First-principles data

PBE run on Co2Fe, (0001) thin film, film thickness ~12 Å, {111}-oriented with respect to the parent cubic axes finished: lattice constant a = 2.514 Å, mean distance to the nearest neighbour = 2.486 Å, height between the outermost atoms = 10.19 Å
r²SCAN run on N5Nb3Ta2 [C2] finished: lattice constant a = 10.56 Å, lattice constant b = 5.103 Å, lattice constant c = 4.124 Å, β of the conventional cell = 102.6 °
PBE run on Hf2Au [I4/mmm], Nb substituting for Hf, 5.56% Nb finished: lattice constant a = 3.247 Å, lattice constant c = 11.68 Å, mean distance from the doped site to its 12 nearest neighbours = 3.089 Å, change in volume per atom = -0.570 %
rev-vdW-DF2 run on Bi2GeTe4 [R-3m], As substituting for Te (3-fold site), substituted fraction x = 1/16 finished: lattice constant a = 4.323 Å, lattice constant c = 41.24 Å, mean distance from the doped site to its 3 nearest neighbours = 2.851 Å, change in volume per atom = -2.141 %
PBEsol run on C [R-3m], with +0.5% equibiaxial strain applied parallel to (111) finished: lattice constant a = 2.528 Å, lattice constant c = 6.157 Å
PBEsol run on Ge7Si3 [Cm], As substituting for Ge (site 1 of 7), 1 in 21 finished: lattice constant a = 6.883 Å, lattice constant b = 3.974 Å, lattice constant c = 16.32 Å, mean distance from the doped site to its 4 nearest neighbours = 2.491 Å, change in volume per atom = 0.402 %
PBE run on Cu3Sn, (0001) thin film, thickness t ≈ 9 Å finished: lattice constant a = 5.600 Å, mean distance to the nearest neighbour = 2.642 Å, height between the outermost atoms = 6.838 Å
PBE run on Pt3W [I4/mmm] finished: lattice constant a = 3.919 Å, lattice constant c = 8.078 Å
r²SCAN run on AlCV2 MAX phase, Pb substituting for Al, substituted fraction x = 1/8 finished: lattice constant a = 2.913 Å, lattice constant c = 13.15 Å, mean distance from the doped site to its 12 nearest neighbours = 2.852 Å, change in volume per atom = 2.241 %
PBE run on AlP [I-4m2], Pb substituting for Al, -0.8% equibiaxial strain parallel to (001), Pb doping level 12.5% finished: lattice constant a = 3.866 Å, lattice constant c = 5.726 Å, mean distance from the doped site to its 4 nearest neighbours = 2.623 Å, change in volume per atom = 3.269 %
PBE run on CoMgO2 [Pmn21] (remark: not the ground state) finished: lattice constant a = 3.281 Å, lattice constant b = 5.665 Å, lattice constant c = 5.192 Å
PBEsol run on BiNa6Sb [P-6m2] finished: lattice constant a = 5.356 Å, lattice constant c = 9.525 Å, density = 3.289 g/cm³, mean distance to the nearest neighbour = 3.120 Å, shortest distance between two atoms = 3.092 Å
PBE+D3(BJ) run on 2H-NbS2 finished: lattice constant a = 3.303 Å, lattice constant c = 11.89 Å, density = 4.641 g/cm³, mean distance to the nearest neighbour = 2.465 Å, mean spacing of the layers = 5.947 Å [lab value: a = 3.31, c = 11.89 Å (2H), density = 4.41 g/cm³ (hexagonal)]
PBEsol run on Te2W, P substituting for Te in a sheet, substituted fraction x = 1/24 finished: lattice constant a = 3.477 Å, height between the outermost atoms = 3.777 Å, mean distance from the doped site to its 3 nearest neighbours = 2.407 Å, change in area per atom = -0.640 %
PBE run on Ge2HfTi [Amm2] finished: lattice constant a = 7.534 Å, lattice constant b = 3.842 Å, lattice constant c = 4.874 Å, density = 8.747 g/cm³, mean distance to the nearest neighbour = 2.662 Å, shortest distance between two atoms = 2.631 Å
PBE+D3(BJ) run on ZrSSe [P3m1], Sb substituting for Se, 1 in 9 finished: lattice constant a = 3.671 Å, lattice constant c = 5.913 Å, mean distance from the doped site to its 3 nearest neighbours = 2.961 Å, change in volume per atom = -0.419 %
r²SCAN run on gamma-LiO5V2, Ti substituting for vanadium (8-fold site), substituted fraction x = 1/8 finished: lattice constant a = 7.555 Å, lattice constant b = 6.601 Å, lattice constant c = 7.523 Å, mean distance from the doped site to its nearest neighbour = 1.730 Å, change in volume per atom = 0.195 %
r²SCAN run on CaMg3 [Fm-3m] finished: lattice constant a = 7.454 Å
r²SCAN run on Ge3O8Si [C2] finished: lattice constant a = 7.046 Å, lattice constant b = 7.040 Å, lattice constant c = 7.024 Å, density = 3.564 g/cm³, mean distance to the nearest neighbour = 1.694 Å, β of the conventional cell = 90.01 °
PBE run on CuO, (101) thin film, thickness t ≈ 8 Å finished: lattice constant a = 2.949 Å, lattice constant b = 5.935 Å, mean distance to the nearest neighbour = 1.877 Å, height between the outermost atoms = 6.165 Å
PBE run on Al6As7Ga [Cm] finished: lattice constant a = 7.025 Å, lattice constant b = 4.056 Å, lattice constant c = 23.29 Å
PBEsol run on MgCd3S2Te2 [R3m] finished: lattice constant a = 4.339 Å, lattice constant c = 42.51 Å, density = 4.894 g/cm³, mean distance to the nearest neighbour = 2.595 Å, shortest distance between two atoms = 2.433 Å
PBE run on LaYAl2O6 [Imm2], Cd substituting for Al, 1 in 8 finished: lattice constant a = 5.397 Å, lattice constant b = 7.713 Å, lattice constant c = 5.428 Å, mean distance from the doped site to its 6 nearest neighbours = 2.168 Å, change in volume per atom = 4.447 %
PBEsol run on HfTiSi2 [Pmn21] finished: lattice constant a = 3.687 Å, lattice constant b = 6.641 Å, lattice constant c = 5.098 Å